DFT results

Calculations on a (100)-oriented surface of orthorhombic Cd₂MgS₃ [Pmn2₁] (6.1 Å film) with HSE06@PBE yield an ionization potential of 6.71 eV. With PBE, we obtain for a (001)-oriented surface of cubic SnOS [P2₁3] (8.6 Å film) an ionization potential of 6.00 eV. Calculations on a (110)-oriented surface of tetragonal ScYN₂ [P4/mmm] (4.7 Å film) with HSE06 yield an ionization potential of 3.42 eV. With HSE06@PBE, we obtain for a freestanding sheet of orthorhombic SnGeSSe [Pmc2₁] (4 layers) (remark: doubtful) an ionization potential of 5.12 eV. With PBE, we obtain for a (101̄0)-oriented surface of wurtzite LiBr (7.2 Å film) an ionization potential of 7.14 eV. With HSE06@PBE, we obtain for a freestanding sheet of orthorhombic In₂Te₅ [Cmc2₁] (2 layers) an ionization potential of 5.28 eV. With r2SCAN, we obtain for a sheet of PbTe an ionization potential of 4.55 eV. With PBE, we obtain for the (001) surface of PtSiS [P213] (5.8 Å film) an ionization potential of 5.54 eV. Calculations on the (11-20) surface of InGaAsSb [R3m] (4.4 Å film) with PBE yield an ionization potential of 5.03 eV. With r2SCAN, we obtain for a (112̄0)-oriented surface of α-GeTe (10.4 Å film) an ionization potential of 4.80 eV. With HSE06, we obtain for a freestanding sheet of ordered GeS₁.₂₅Se₀.₇₅ (remark: doubtful: the step to a band edge, which was taken from another method's bands, may not hold here) an ionization potential of 6.03 eV. With HSE06@PBE, we obtain for a (110)-oriented surface of tetragonal CsBrF [I4/mmm] (6.1 Å film) an ionization potential of 6.53 eV. Calculations on the (11-20) surface of wurtzite InN [P63mc] (5.3 Å film) with rSCAN yield an ionization potential of 5.48 eV. Calculations on the (010) surface of Al3PAsSb [Cm] (8.2 Å film) with r2SCAN yield an ionization potential of 5.58 eV. With PBE+D4, we obtain for a (110)-oriented surface of tetragonal ordered Ba₀.₅Sr₀.₅O [P4/mmm] (5.4 Å film) an ionization potential of 2.84 eV. Calculations on a freestanding sheet of rhombohedral Bi₂MnTe₄ [R3̄m] (1 layer) with TPSS yield an ionization potential of 4.75 eV.